{"formula": "Sn at the Σ7 (321)[-111] symmetric tilt grain boundary in fcc Rh", "case": "substituting for Rh 0.5 Å from the boundary plane, one solute atom per 0.81 nm²", "xc": "r2SCAN", "remark": "this method missed its lab check", "energy of the segregated solute minus that of the solute on a substitutional site in bulk Rh [eV]": -0.18}